Calculated properties

Q: What does RPBE//rev-vdW-DF2 give for the reaction SiH3CH3* → CH3* + SiH3* on Si-terminated TaSi2(10-12) precovered with 15.7 F per nm² (1.53 nm² cell) (remark: the layer has a lower arrangement that the search missed; the barrier may be too high, as the path starts above the reactants' lowest state; the surface itself rearranges; counts from the reactant's rearranged layer; the top may be too high, as its layer is in a higher form than the reactant's; the search may have missed a lower arrangement of the layer; may include a further rebuilding of the surface; the clean surface's value is doubtful)?
A: The change in transition-state energy from the clean surface, with both energies relative to the gas is 1.48 eV.